{"formula": "tetragonal SrWO4", "case": "Bi replacing Sr", "xc": "the study of a defect in HSE06 (in r²SCAN's lattice)", "HSE06 donor charge transition level below the conduction band minimum [eV]": 1.19, "HSE06 defect acceptor level above the VBM [eV]": 5.36, "depth of the deepest CTL from the closest band edge (HSE06 hybrid functional) [eV]": 1.19}
{"formula": "MgGa2SiN4", "sg": "I-42m, #121", "case": "Na replacing Si", "xc": "the study of a defect in HSE06 (with r²SCAN's lattice and size correction)", "HSE06 donor charge transition level below the conduction band minimum [eV]": 3.36, "HSE06 defect acceptor level above the VBM [eV]": 1.80, "depth of the deepest CTL from the closest band edge (HSE06 hybrid functional) [eV]": 1.80}
{"formula": "Cd2ZnTe2Se", "sg": "Cmc21, #36", "case": "Ga replacing Zn", "xc": "a hydrogen-like model (on r²SCAN's band mass)", "remark": "a hydrogen-like estimate", "HSE06 donor charge transition level below the conduction band minimum [eV]": 0.01, "depth of the deepest CTL from the closest band edge (HSE06 hybrid functional) [eV]": 0.01}
{"formula": "ordered In0.75Al0.25As", "sg": "P-43m, #215", "case": "Si replacing Al", "xc": "a hydrogen-like model (on r²SCAN+rVV10's band mass)", "remark": "a hydrogen-like estimate", "HSE06 donor charge transition level below the conduction band minimum [eV]": 0.01, "depth of the deepest CTL from the closest band edge (HSE06 hybrid functional) [eV]": 0.01}
{"formula": "zinc indium tin phosphide ZnIn2SnP4", "sg": "I-42m, #121", "case": "Ga replacing Zn", "xc": "a hydrogen-like model (on r²SCAN's band mass)", "remark": "a hydrogen-like estimate", "HSE06 donor charge transition level below the conduction band minimum [eV]": 0.01, "depth of the deepest CTL from the closest band edge (HSE06 hybrid functional) [eV]": 0.01}
{"formula": "yttrium bismuth sulfide Y3BiS6", "sg": "P21/m, #11", "case": "Ca replacing Bi", "xc": "the study of a defect in HSE06 (with r²SCAN's lattice and size correction)", "HSE06 donor charge transition level below the conduction band minimum [eV]": 1.80, "HSE06 defect acceptor level above the VBM [eV]": 0.81, "depth of the deepest CTL from the closest band edge (HSE06 hybrid functional) [eV]": 0.81}
{"formula": "GeSeS", "sg": "P21/c", "case": "F on S's site", "xc": "the study of a defect in HSE06 (with r²SCAN+rVV10's lattice and size correction)", "HSE06 donor charge transition level below the conduction band minimum [eV]": 1.16, "HSE06 defect acceptor level above the VBM [eV]": 1.82, "depth of the deepest CTL from the closest band edge (HSE06 hybrid functional) [eV]": 1.16}
{"formula": "Bi2O2Se", "sg": "I4/mmm, #139", "case": "Ru replacing Bi", "xc": "the study of a defect in HSE06 (with r²SCAN's lattice and size correction)", "HSE06 donor charge transition level below the conduction band minimum [eV]": 0.59, "HSE06 defect acceptor level above the VBM [eV]": 1.03, "depth of the deepest CTL from the closest band edge (HSE06 hybrid functional) [eV]": 0.49}